MnFe4Pd2Ni (P4/mmm, No. 123), +2.4% [100] uniaxial strain; DFT-LDA; computed energy band gap: 0.00 eV
Ti2CoPd3Ge3 (Amm2); HSE06 hybrid DFT; computed energy band gap: 0.00 eV